First-principles data

LaO6TaZr (P321) was studied in r2SCAN, where its net magnetic moment equals 0.00 μB/atom. Within HSE06, B2KO6Rb2Sc (P-3m1) is found to have a calculated least direct gap of 4.78 eV, a density of 3.64 g/cm³ and an energy above competing phases of 18 meV/atom. Within PBEsol, CsCdSb(SO4)3 (P63) is found to have a largest longitudinal piezoelectric stress coefficient of 0.45 C/m², a hydrostatic piezoelectric coefficient of 13.3 pC/N, a largest coupling of a longitudinal thickness vibration of 8.6 % and a least principal strain coefficient in a field along the polar axis of 1.5 pC/N. BMo2Si3Ti3 (P63/mcm) was studied in PBEsol, Reuss's bound at 300 K, where its Reuss bulk modulus at 300 K by PBEsol equals 196.8 GPa. Mg4O5Zn (I4/mmm) was studied in HSE06, where its calculated band gap equals 4.66 eV. Li2NiSi (F-43m) was studied in r2SCAN, where its phonon-limited resistivity at 300 K along the best direction in r2SCAN equals 7.90 μΩ cm, its ratio of the highest to the lowest resistivity by direction in r2SCAN equals 1, its phonon-limited resistivity at 77 K by Ziman's formula in r2SCAN equals 0.86 μΩ cm, its rise of the phonon-limited resistivity with temperature at 300 K in r2SCAN equals 0.40 % per K, its Drude lifetime of the electrons at 300 K in r2SCAN equals 12.5 fs and its plasma energy in r2SCAN equals 7.05 eV. Within a calculation of effective masses (r2SCAN on HSE06's structure, without spin-orbit coupling), AlSbO4 (Pnc2) is found to have a hole mass in the lightest direction of 1.51 mₑ, a hole mass in the heaviest direction of 7.36 mₑ, a holes' distance to the next band at their edge of 0.39 eV, an electrons' least distance to the next band, among the states near their edge of 3.23 eV and a holes' least distance to the next band, among the states near their edge of 0.10 eV. lithium orthoniobate (P63mc) was studied in r2SCAN+rVV10, where its density equals 3.37 g/cm³ and its cohesive energy equals 5.50 eV/atom.